rev-vdW-DF2 predicts that N(CH₃)₂ ligand loss, Al(N(CH₃)₂)3* → Al(N(CH₃)₂)2* + N(CH₃)₂*, on the Al/Ni-terminated NiAl(110) surface carrying 6.1 preadsorbed Cl atoms per nm² (1.64 nm² cell) (remark: this method missed its lab check on clean surfaces' barriers; the layer rearranges into a higher form than its reference, and a lower one may exist; the search may have missed a lower arrangement of the layer) has an activation barrier from the adsorbed reactant of 0.91 eV, an energy of the transition state relative to the gas-phase reactant of -1.49 eV and an energy of the transition state less that on the clean surface, both relative to the gas of 0.39 eV.
RPBE on r2SCAN geometries gives La impurity in Al₃Ru₂ (I4/mmm) (rich limits set by the pure elements or spontaneous vacancies, ignoring other compounds) (remark: the same calculation in r2SCAN missed its lab check) an equilibrium activation energy of diffusion by Ru vacancies, from its most stable site (Ru-rich) of 6.71 eV, an equilibrium activation energy of diffusion by Al vacancies, from its most stable site (Ru-rich) of 2.70 eV, an equilibrium activation energy of diffusion by Ru vacancies, from its most stable site (Al-rich) of 2.79 eV and an equilibrium activation energy of diffusion by Al vacancies, from its most stable site (Al-rich) of 4.39 eV.
DFT-r2SCAN predicts that missing O atom near the interface of amorphous La₂O₃ with amorphous HfO₂ (4.1 Å into the amorphous HfO2 from interface 2, at a site bonded to 3 Hf) (remark: one site in one model; a metastable level in HSE06; the glass itself may hold the carrier; the same calculation in HSE06 missed its lab check) has a transition level above valence band of amorphous La2O3 (0/-1) of 3.48 eV and a transition level above valence band of amorphous La2O3 (-1/-2) of 3.47 eV.
HSE06 on r2SCAN geometries predicts that a Ga atom (bonded to 4 O; 2.57 Å from the defect) at an O vacancy holding two H (charge 0; as two H on metals; the missing O was bonded to 3 Ga; nearest metals Ga at 1.9 Å, Ga at 2.3 Å, Ga at 2.4 Å, Ga at 2.9 Å and Ga at 3.0 Å) in amorphous indium gallium oxide with an atomic In:Ga ratio of 1:2 (remark: such values missed their lab check; a learned potential made the glass) has a quadrupole coupling C_Q of ⁷¹Ga of -18.2 MHz.
DFT-r2SCAN predicts that a Si-for-Al substitution complexed with a C-for-O substitution (SiAl–CO) in alpha-Al₂O₃ (charge 0, C1 symmetry, local vibrational mode: the only one, mainly a stretch of Si-C) (remark: its lab check passed, but had no case like this) has a harmonic wavenumber of 1007 cm-1, a harmonic wavenumber (³⁰Si in place of ²⁸Si at the defect's Si) of 1002 cm-1 and a harmonic wavenumber (¹³C in place of ¹²C at the defect's C) of 976 cm-1.
PBEsol on HSE06 geometries gives F on O's site next to F on O's site in HfZrO4 (Pc) (polar orthorhombic phase, Hf and Zr in alternate (001) planes, charge +1, spin 1/2, on the O site with 1 Hf and 2 Zr at a mean 2.11 Å and the O site with 2 Hf and 1 Zr at a mean 2.11 Å, about C1 symmetry, nucleus: Zr with 7 O at 2.03 to 2.30 Å, 3.47 Å from the atom with the most spin) (remark: not checked against measurements; this charge is never the stable one) a quadrupole coupling eQVzz/h of ⁹¹Zr of 22.8 MHz.
PBE0-D3(BJ)//ωB97X-D3(BJ) gives the gas-phase oxidative addition Rh(EtCp) + HF → RhH(EtCp)F (remark: the same calculation in ωB97M-V missed its lab check on transition metals' reaction enthalpies) a reaction enthalpy at 298 K of -117.4 kJ/mol.
r2SCAN ΔSCF on r2SCAN+rVV10 geometries predicts that a Cd atom (in CH3Cd; bonded to C, and to 3 Cu of the surface) of reacted CdMe2 (split into CH3Cd (on Cu) and CH3 (on Cu)) on Cu(111) (clean surface) (coverage 1.14 per nm²) (remark: its lab check passed, but had no case like this; its calibration, in a metal, may not carry over; other products may be lower) has a core-level Cd 3d5/2 binding energy (from the Fermi level, calibrated to one measured line) of 404.64 eV.
r2SCAN+rVV10 gives the reaction GaCl3(g) + H* → GaCl2* + HCl(g) (exchange with a surface group; the molecule's Cl atom bonds to the surface group's H atom, and the rest of the molecule stays on the surface) at a surface In atom on H-covered InN(0001) (H on three top atoms in four, 1.30 nm² cell) a zero-point correction to the adsorption energy before reaction of 0.04 eV and a zero-point correction to the reaction energy (from the separated reactants to the separated products) of 0.01 eV.
DFT-HSE06 gives a near-interface O vacancy complexed with 2 H atoms at Al₂O₃/GaN(0001) (1.1 Å into the amorphous Al2O3 from interface 1, the Ga face, (0001), of GaN against Al2O3) (remark: one site in one model; includes a wider rearrangement of the stack; a lower structure may be missing; not checked against measurements) a binding energy (positive if bound) relative to 2 free H atoms (charge +2 before and after) of 4.93 eV and a binding energy (positive if bound) relative to 2 free H atoms (Fermi level at mid-gap of GaN) of 4.93 eV.
r2SCAN-D4/SMD//B3LYP-D4 with 12 explicit outer waters predicts that the reaction of [Fe(H₂O)₆]³⁺ with C₇H₅O₂⁻ in water to give [Fe(C₇H₅O₂)(H₂O)₅]²⁺ and H₂O (ligand, in any protonation state: benzoate) (remark: the same calculation in ωB97M-V/SMD missed its lab check; the method's mean absolute error on like measurements is 2.9 log units) has a log10 of the binding constant at 25 °C of 7.4.
DFT-HSE06 gives Fe on Ga's site with added H near the interface of SiO2 on the polar faces of GaN (3.2 Å into the GaN from interface 1, the Ga face, (0001), of GaN against SiO2) (remark: one site in one model; its depth differs with its charge) a net spin moment (charge state 0) of 4 μB and a largest Hirshfeld spin of one atom, on Fe (charge state 0) of 3.54 μB.